Computed values

| Crystal | Case | Method | Remark | Result |
|---|---|---|---|---|
| acid ionization of [Ru(C3H4N2)(H2O)5]³⁺ in water to H⁺ and the conjugate base [Ru(C3H4N2)(OH)(H2O)4]²⁺ | ligand, in any protonation state: pyrazole | PBE0-D3(BJ)/SMD//B3LYP-D4 with 12 explicit outer waters | the same calculation in ωB97M-V/SMD missed its lab check; the method's mean absolute error on like measurements is 2.2 log units | pKa at 25 °C 1.6 |
| hydroxylated α-Al2O3(0001), with 15.3 bridging OH per nm² | reaction O-H* + AlMe2(OiPr) → O-AlMe2* + iPrOH (first ligand exchange), cell area 1.37 nm² | r2SCAN+rVV10 | - | length of the new Al-O bond in the product 1.77 Å |
| gas-phase dissociation BaMe → Ba + CH3 | - | ωB97M-V//ωB97X-D3(BJ) | not checked against measurements | bond dissociation energy at 0 K 1.70 eV |
| reaction W(N(CH3)2)2* + H* → W(N(CH3)2)* + HN(CH3)2* on W(110) | - | harmonic transition-state theory on RPBE//rev-vdW-DF2 | no saddle was found on the path | log10 of the forward rate constant in s⁻¹ (200 °C, per site at unit coverages) -8.3; log10 of the forward rate constant in s⁻¹ (300 °C, per site at unit coverages) -4.3; log10 of the forward rate constant in s⁻¹ (400 °C, per site at unit coverages) -1.4; log10 of the backward rate constant in s⁻¹ (300 °C, per site at unit coverages) 8.3 |
| bare (111) face of copper | RuO4 adsorbed on a full inhibitor layer of ethanethiol (bound by EtSH → C2H5S* + ½ H2; 6.1 per nm²), surface cell area 1.48 nm² | r2SCAN+rVV10 | the adsorbed precursor is ionized, so this holds only at about one per cell | shortest distance from the molecule's O to an inhibitor's H 2.44 Å; height of the precursor's Ru above the undisturbed layer's top heavy atom 2.3 Å; net Bader charge of the adsorbed molecule -0.60 e |
| amorphous In-Ga-Zn oxide (In:Ga:Zn = 1:1:2) | In atom (with a share of the trapped electrons; neighbours O at 2.16, 2.23, 2.34 and 2.62 Å; nearest metal Zn at 2.73 Å; 3.13 Å from the defect) at interstitial H (charge -1; as a hydroxyl; nearest metals Zn at 2.4 Å, Ga at 2.6 Å, Ga at 2.7 Å, Zn at 3.0 Å and Ga at 3.0 Å) | r2SCAN ΔSCF | not checked against measurements; a learned potential made the glass; metals trap two of the electrons, and in HSE06 such forms are almost never as stable as charge +1; without the cell's charged background, about 0.2 eV higher per unit of positive charge | core-level In 3d binding-energy shift (relative to its element's mean in the defect-free film) -0.18 eV |
| NH2/NH-terminated amorphous Si3N4 (4.3 NH2/nm², 4.3 NH/nm²) | reaction N-H* + HfCp2Me2 → N-Hf(C5H5)2Me* + CH4 (HfCp2Me2 = bis(cyclopentadienyl)dimethylhafnium) at a full inhibitor layer of acetylacetone (enol) (bound by Hacac + NH2* → C5H7O2* + NH3; 3.4 per nm²), at a gas pressure of 10 Pa, in a 1.16 nm² simulation cell | transition-state theory on HSE06-D3(BJ)//r2SCAN+rVV10 | not checked against measurements; from a constrained structure, not a true saddle; its edge-sharing tetrahedra may be unusually reactive; one patch of a glass that a learned potential made; the final products' energy is unknown; the slab has a lower form; with estimated vibrations | log10 of the net rate per site in s⁻¹, ignoring competing reactions (150 °C) -91.8; log10 of the net rate per site in s⁻¹, ignoring competing reactions (250 °C) -74.9; log10 of the net rate per site in s⁻¹, ignoring competing reactions (350 °C) -63.3 |
| O vacancy with 2 added H atoms near the amorphous Al2O3/amorphous InGa3Zn2O8 interface | within non-crystalline InGa3Zn2O8, 1.1 Å from interface no. 1 | HSE06 | one site in one model; shallow levels aren't counted; the passivant doesn't stay bonded at the defect; includes a wider rearrangement of the stack | stable charge with the Fermi level at the VBM of amorphous InGa3Zn2O8 4 e; stable charge with the Fermi level at the CBM of amorphous InGa3Zn2O8 2 e |
| the reaction CHCHCHCHCH* → CHCHCHCHC* + H* on Ru(0001) | - | rev-vdW-DF2 | not checked against measurements | reaction energy (each species adsorbed separately) -0.48 eV |
| 4H-carborundum | N_C-V_C complex, 4H polytype, charge 0, spin 1/2, on the hexagonal site of C and the quasi-cubic site of C, about Cs symmetry, nucleus: C with 4 Si at 1.87 to 1.90 Å, 1.88 Å from the atom with the most spin, mean of 2 alike | PBEsol on HSE06 geometries | - | isotropic ¹³C hyperfine coupling a 17.2 MHz; axial ¹³C hyperfine coupling b (A∥ = a + 2b) 7.22 MHz; net spin on the atom (in its Voronoi cell) 0.068 electrons |
| theta-tantalum mononitride | - | HSE06 | not checked against measurements | Fermi surface area summed over both spins 1.03 Å⁻²; mean Fermi velocity 5.11 ×10⁵ m/s; density of states at the Fermi level 0.0207 states/(eV atom) |
| diamond cubic elemental silicon | Ge_Si-N_i complex, charge -1, atom: Ge with 4 Si at 2.38 to 2.40 Å, part of the defect | r2SCAN ΔSCF | such values missed their lab check; one k-point can split like atoms by about 0.3 eV | core-level Ge 2p binding-energy shift (relative to Ge on Si's site at charge 0) -0.46 eV; initial-state part of the Ge 2p shift (relative to Ge on Si's site at charge 0) -0.43 eV; final-state (screening) part of the Ge 2p shift (relative to Ge on Si's site at charge 0) -0.03 eV |